Crystal  System  Functional  Remark  Cl-Ga distance at the transition state (a bond that the reaction forms) [Å]  Si-F distance at the transition state (a bond that the reaction forms) [Å]  Si-Cl distance at the transition state (a bond that the reaction breaks) [Å]  Lower bound on the transition state's imaginary frequency [cm-1]
F-terminated β-Ga2O3(010) (11.6 F/nm²)  ligand transfer F* + SiF3Cl → Cl* + SiF4, which hands Cl to a top Ga atom (originally bonded to 3 F and 2 O), lateral cell area of 1.37 nm²  r2SCAN+rVV10  the surface is metastable, as it has a lower form  2.33  1.75  2.32  75